First-principles data

When NbS2F2 in P-1 is calculated with SevenNet-l3i5+D3(BJ) (machine-learned potential) (remark: without LO-TO splitting), the highest zone-center phonon frequency is 517 cm⁻¹. When trigonal Ga3InP3Sb in P3m1 (+1.6% biaxial strain in the (11-20) plane, other dimensions held) is calculated with PET-OMat-S (machine-learned potential) (remark: without LO-TO splitting), the highest zone-center phonon frequency is 333 cm⁻¹.